{"formula": "a-InGaZnO4 at a low density of 5.53 g/cm³", "case": "O atom (bonded to 2 In and 1 Ga at 1.84 to 2.34 Å), defect-free, quenched sample 5", "xc": "r²SCAN with semicore states", "remark": "such values missed their lab check; a learned potential made the glass", "C_Q (e²qQ/h) of ¹⁷O [MHz]": 5.94}